First-principles data

C_O-H complex near the a-HfO₂/a-InGa₃Zn₂O₈ interface, d_int = 6.8 Å (in a-InGa₃Zn₂O₈, from interface #2) by HSE06 hybrid DFT (remark: one site in one model; this method missed its lab check) -> isotropic C-13 hyperfine coupling of the atom with the most spin (charge state +2) 24.3 MHz
Si-site vacancy in the interface region of SiO₂ on a 4H-SiC(1-100) substrate, site coordinated to 4 C in the 4H-SiC layer, at a distance of 2.1 Å from interface 2 by HSE06 hybrid DFT (remark: one site in one model; this method missed its lab check) -> isotropic C-13 hyperfine coupling of the atom with the most spin (charge state -3) 142.1 MHz